DFT results

Task: estimate the HSE06 hybrid DFT result for the (001) surface of monoclinic ScGdO3 (space group No. 11) (12.0 Å thick).
Answer: VBM depth below vacuum 6.4 eV

Task: estimate the r2SCAN meta-GGA result for W-site Zr (Zr_W) in tetragonal W2B (space group No. 140) (site fraction 1/16).
Answer: N(E) within ~0.4 eV of E_F 0.477 states/eV per atom

Task: estimate the HSE06 hybrid DFT result for the (10-10) surface of trigonal ThNa2F6 (space group No. 150) (15.6 Å thick).
Answer: conduction band minimum below the vacuum level 0.8 eV

Task: estimate the PET-OMAD-S (machine-learned potential) result for monoclinic ordered TiV2Mo0.5W0.5Si2 (space group No. 8).
Answer: bulk modulus B_0 175 GPa

Task: estimate the vdW-DF-C09 result for a 2D sheet of trigonal GaTeSiAs (space group No. 156) (number of layers: 3) (remark: doubtful).
Answer: VBM depth below vacuum 5.2 eV

Q: What does r2SCAN meta-GGA give for In-site Hf (Hf_In) (6-fold site) in rhombohedral In3Se4 (space group No. 166) (site fraction 1/12) (remark: doubtful: it includes the strain energy of another functional's geometry)?
A: The energy of substitution is -0.9 eV.

Q: What does PET-OMAD-S (machine-learned potential) give for trigonal Al6AuAg5Sc6 (space group No. 143)?
A: The bulk modulus B_0 is 91 GPa.

Task: estimate the DFT (PBEsol) result for rhombohedral Y3SbO6 (space group No. 148).
Answer: computed energy gap 2.2 eV

Task: estimate the SCAN+rVV10 result for trigonal Ir2LaMgGe2 (space group No. 164).
Answer: N(E) within ~0.4 eV of E_F 0.464 states/eV per atom

Task: estimate the DFT (PBEsol) result for a neutral Ni antisite on the Ge site (Ni_Ge) (6-fold site) in monoclinic Ni7Y3Ge4 (space group No. 12) (28 atoms per supercell, pure elements as reference).
Answer: E_f 1.3 eV

Q: What does DFT (PBEsol) give for a neutral missing O atom (V_O) (next to 2 Ta) in orthorhombic TaFePb2O6 (space group No. 38) (calculated in a cell of 30 atoms) (remark: not the ground state)?
A: The N(E) within ~0.4 eV of E_F is 0.279 states/eV per atom, the near-E_F spin polarization is -72.03 %, the net μ_spin per cell is 10.95 μB and the maximum local spin moment is 3.395 μB.

Task: estimate the r2SCAN meta-GGA result for a 2D sheet of trigonal ReLi2Br6 (space group No. 162) (1 layer thick) (remark: not the ground state).
Answer: conduction band minimum below the vacuum level 5.0 eV